When monoclinic Cd$_{3}$SSe$_{2}$ in Cm, #8 is calculated with HISS, the calculated band gap is 1.98 eV.
We ran DD-r2SCANH on orthorhombic Br$_{3}$F in Cmc2$_{1}$, #36 (at 4 GPa) and found that its calculated band gap is 2.91 eV.
We ran hybrid DFT (HSE06) on tetragonal ordered Hf$_{0.5}$Zr$_{0.5}$Li in P4mm, #99 (lattice parameters set to HfZrAg$_{2}$ values) and found that its calculated band gap is 0.00 eV.
We ran DFT (r2SCAN) on orthorhombic GaAl$_{2}$P$_{2}$N in Imm2, #44 and found that its calculated band gap is 1.20 eV.
When monoclinic Ag-Cu-Al compound Ag$_{2}$CuAl$_{3}$ in Pm, #6 is calculated with hybrid DFT (HSE06), the calculated band gap is 0.00 eV.
We ran hybrid DFT (HSE06) on rhombohedral ordered In$_{0.125}$Ga$_{0.375}$Al$_{0.5}$N in R3m, #160 and found that its calculated band gap is 2.50 eV.
We ran DFT (r2SCAN) on tetragonal Ti-Cd compound Ti$_{2}$Cd in I4/mmm, #139 and found that its calculated band gap is 0.00 eV.
We ran HISS on cubic MnRu$_{2}$Sb (manganese ruthenium antimonide) in Fm$\bar{3}$m, #225 and found that its calculated band gap is 0.00 eV.